DFT results

At the WC level, AgSn2Se3 (space group C2/m) (Immm order) shows a density of states within about 0.4 eV of the Fermi level of 0.321 states/eV per atom. At the mBEEF level, WAgLiO4 (space group I-4, tetragonal) shows a volume of 16 Å³/atom. According to r2SCAN, ScAsSb (space group P4/nmm, tetragonal) has a lowest optical phonon at the zone centre (negative if imaginary) of -54.70 cm⁻¹. At the PBEsol level, Li2SrGeSe4 (space group I-42m) shows a hole mass (harmonic mean over directions) of 0.577 m_e and a median energy of the optical transitions of 5.138 eV. According to PBEsol, AgLiC2N2 (space group R-3m, rhombohedral) has an energy of formation of 0.1 eV/atom. According to HSE03, ZnSr3O4 (space group Pm-3m, cubic) has a volume of 16 Å³/atom. According to HSE06, HgLi2GeS2Se2 (space group Fmm2, orthorhombic) has a bulk modulus of 39 GPa. According to PET-OMat-S (machine-learned potential), Bi2AcLi2Na (space group P-3m1, trigonal) (on the lattice of NaLi2AcSb2) has a shear modulus (Hill average) of 28.79 GPa, a Young's modulus (Hill average) of 70.10 GPa, an elastic constant C11 of 83.25 GPa, an elastic constant C12 of 18.99 GPa, an elastic constant C13 of 23.70 GPa and an elastic constant C33 of 72.89 GPa. According to LDA, Ag2CaGeO4 (space group I222, orthorhombic) (remark: doubtful: it includes the strain energy of another functional's geometry) has an energy of formation of -1.6 eV/atom. According to OFR2, PbCo2Mn (space group Fm-3m, cubic) has a volume of 14 Å³/atom. According to PBEsol, ZrSiC2 (space group P3m1, trigonal) (-1% biaxial strain in the (0001) plane) has a volume of 13 Å³/atom. At the rVV10 level, Pt3VS3Se5 (space group P3m1, trigonal) shows a net moment of 0.1 μB/atom. At the PBEsol level, Zn6MgS6Se (space group R3m, rhombohedral) (-2% biaxial strain in the (0001) plane) shows a hole mass (harmonic mean over directions) of 0.408 m_e, an energy relative to the unstrained cell of 7.858 meV/atom and a mean in-plane stress, positive in tension of -3.040 GPa. At the HSE06 level, Al2Bi2BaO7 (space group R32, rhombohedral) (-2% uniaxial strain along [0001]) shows a volume of 18 Å³/atom. According to r2SCAN, MAX-phase GaV2C (-1% uniaxial strain along [1-100]) has a density of states within about 0.2 eV of the Fermi level of 0.565 states/eV per atom, an energy relative to the unstrained cell of 1.126 meV/atom and a uniaxial stress, positive in tension of -3.065 GPa. According to r2SCAN, RuPbO3 (space group Pnma, orthorhombic) (at 8 GPa) has a net moment of 0.4 μB/atom. According to r2SCAN, V3Si5C8 (space group P3m1, trigonal) (on the lattice of Nb3Si5C8) has a net moment of 0.2 μB/atom. At the PET-OMat-S (machine-learned potential) level, Co4Mn3Si (space group I4/mmm, tetragonal) shows a volume of 11 Å³/atom. According to PBEsol, Fe5Hf4Sc (space group P4/mmm, tetragonal) has an energy of formation of -0.3 eV/atom. According to MACE-MPA-0 (machine-learned potential), In5AlP3Sb3 (space group Amm2) has an energy of formation of 0.0 eV/atom. According to r2SCAN+D3(BJ)-ATM, As4Te2S (space group R-3m) has an energy of formation of 0.0 eV/atom. According to rVV10, C34H16 (space group P21/c, monoclinic) (-2.25% biaxial strain in the (001) plane, other dimensions held) has a mean electron mass of 1.13 m_e. According to r2SCAN, PtNi2Zr5 (space group P-4m2, tetragonal) has a density of states within about 0.2 eV of the Fermi level of 0.800 states/eV per atom. At the BEEF-vdW level, Ni9Pt2Ge (space group I4/mmm, tetragonal) (I4/mmm order with 67% unlike pairs) (remark: doubtful: it includes the strain energy of another functional's geometry) shows an energy of formation of -0.1 eV/atom.